First-principles data

DFT (r2SCAN) run on indium aluminum gallium nitride In3Al2GaN6 (space group Cm, No. 8), (010) facet, 10.0-Å-thick slab finished: electron affinity χ = 4.20 eV
PET-MAD-S 1.6 (machine-learned potential) run on zirconium antimonide ZrSb (space group P2_13, No. 198), (001) facet, 8.4-Å-thick slab finished: γ_surf = 1.12 J m-2
DFT (PBEsol) run on zirconium vanadium nitride ZrV2N3 (space group P-3m1, No. 164), (10-10) facet, 10.4-Å-thick slab finished: avg. NN distance r_NN = 1.983 Å, film thickness (nucleus to nucleus) = 9.325 Å, shortest interatomic distance = 1.834 Å
DFT (PBEsol) run on ordered Sn0.25Si0.25Ge0.5 (space group P6_3mc, No. 186), (10-10) facet, hydrogen-terminated film, 3.6 Å thick finished: film thickness t between the outermost non-hydrogen atom centers = 2.333 Å, smallest separation between two non-hydrogen atoms = 2.403 Å
DFT (PBEsol) run on Al2In2P3Sb (space group Amm2, No. 38) finished: enthalpy of formation = -0.25 eV per atom
PBE+D3(BJ) run on GaIn4P2Sb3 (space group Cm, No. 8), neutral indium on the phosphorus site (In_{P}) (next to 1 Ga and 3 In), pure-element reservoirs, 30-atom supercell (remark: doubtful: it includes the strain energy of another functional's geometry) finished: formation energy = 1.64 eV
LAK run on Pb6S5Se (space group P-3m1, No. 164), (10-10) facet, 11.1-Å-thick slab (remark: doubtful: it includes the strain energy of another functional's geometry) finished: γ_surf = 0.41 J m-2
hybrid DFT (HSE06) run on MoS4Se4W3 (space group Pmm2, No. 25), neutral selenium on the sulfur site (Se_{S}) (site 1 of 2), 24-atom simulation cell (remark: doubtful: the step to a band edge, which was taken from another method's bands, may not hold here) finished: calculated largest energy gap near the Fermi level = 1.323 eV, calculated highest occupied to lowest unoccupied eigenvalue gap = 1.323 eV
DFT (PBE) run on AsBrTa, germanium substitutional on arsenic (Ge_{As}) in a sheet, 25% Ge substitution finished: DOS near E_F (about ±0.4 eV) = 0.579 states/eV per atom
MACE-MPA-0 (machine-learned potential) run on MAX-phase CGaNb2, neutral vacancy on the gallium sublattice (V_{Ga}), pure-element reservoirs, 32-atom supercell finished: formation energy = 2.35 eV
DFT (PBEsol) run on ordered Zr0.5Ti0.5Si (space group Pmc2_1, No. 26), (010) facet, 15.4-Å-thick slab finished: γ_surf = 2.54 J m-2
DFT (r2SCAN) run on layered Li2MnO3 (space group C2/m), N substituting for O (site 2 of 2), 1 in 18 finished: net magnetic moment of the simulation cell (spin only) = 1 μB, largest single-site spin moment (m_max) = 2.480 μB
PBEsol+D3 run on gallium aluminum nitride Ga5AlN6 (space group P31m, No. 157), carbon substitutional on nitrogen (C_{N}) (site 3 of 3), 16.7% C substitution finished: calculated largest energy gap near the Fermi level = 2.232 eV, calculated highest occupied to lowest unoccupied eigenvalue gap = 0.000 eV
DFT (PBE) run on ordered W0.5Mo0.5O3 (space group P4mm, No. 99), neutral molybdenum on the tungsten site (Mo_{W}), 32-atom simulation cell finished: average displacement of first-nearest-neighbor atoms away from the defect site = -0.006 Å, maximum host-atom displacement = 0.014 Å
DFT (PBE) run on magnesium cadmium zinc oxide MgCdZnO3 (space group P3m1, No. 156) (remark: doubtful) finished: harmonic mean of the directional hole effective masses = 1.116 m0
HSE06@PBE run on 3C-CSi, (110) facet, hydrogen-terminated film, 4.6 Å thick finished: electron affinity χ = 2.17 eV
r2SCAN+D3(BJ) run on 4H-SnSe2 (space group P63mc), sheet, 1 layer finished: electron affinity χ = 5.23 eV [lab value: SnSe2 (P-3m1): electron affinity = 5.18 eV (n-type)]
DFT (PBE) run on CdInAlO4 (space group R3m), (11-20) surface, 5.0 Å film finished: VBM depth below vacuum = 5.59 eV
DFT (PBE) run on ordered Mg0.5Zn0.5O (space group P3m1, No. 156), (11-20) facet, 4.9-Å-thick slab finished: γ_surf = 1.14 J m-2
hybrid DFT (HSE06) run on GeSb2Se2Te2 (space group R3m), sheet, 1 layer (remark: doubtful) finished: electron affinity χ = 5.00 eV
WC run on ordered KBr0.5I0.5 (space group P4/mmm, No. 123), (110) facet, 8.9-Å-thick slab finished: calculated E_g (direct) = 3.570 eV
rVV10 run on ZrTiP2Cl2 (space group Pm), sheet, 3 layers finished: energy of cleavage = 0.38 J m-2
DFT (r2SCAN) run on fluorite-type Cl2Sr (space group Fm-3m, No. 225), sulfur substitutional on chlorine (S_{Cl}), 1 out of 16 finished: substitution energy E_sub = 3.65 eV
DFT (PBE) run on InGa3P4 (space group Cm) finished: Ga–neighbour distance averaged over the 4 closest atoms = 2.406 Å
DFT (PBEsol) run on zinc aluminum oxide ZnAl2O4 (space group I4_1/amd, No. 141), indium substitutional on zinc (In_{Zn}), 1 out of 4 finished: substitution energy E_sub = 2.62 eV
DFT (PBE) run on sodium lithium fluoride Na2LiF3 (space group P-3m1, No. 164), neutral vacancy on the lithium sublattice (V_{Li}), 24-atom simulation cell finished: net magnetic moment of the simulation cell (spin only) = 1 μB, largest single-site spin moment (m_max) = 0.145 μB
DFT (LDA) run on half-Heusler MnPtSb, (110) facet, 8.8-Å-thick slab finished: γ_surf = 1.42 J m-2
r2SCAN+D3(BJ)-ATM run on CdZn3O4 (space group P3m1), Al substituting for Zn (site 1 of 6), 16.7% Al finished: calculated highest occupied to lowest unoccupied eigenvalue gap = 0.000 eV
DFT (r2SCAN) run on tetragonal BW, (110) facet, 4.4-Å-thick slab finished: work function Φ = 4.63 eV
r2SCAN+rVV10 run on magnesium zirconium nitride MgZrN2 (space group R-3m, No. 166), (11-20) facet, 4.8-Å-thick slab finished: calculated E_g = 0.16 eV
DFT (LDA) run on intermetallic Cu3NiZn4 (space group I4/mmm, No. 139) finished: DOS near E_F (about ±0.4 eV) = 0.317 states/eV per atom
PBE+D3(BJ) run on Sb2Se3 (space group Pnma, No. 62), 2D sheet, 2 monolayers finished: avg. NN distance r_NN = 2.675 Å, thickness d from the bottommost to the topmost atom = 11.23 Å, mean layer spacing = 5.967 Å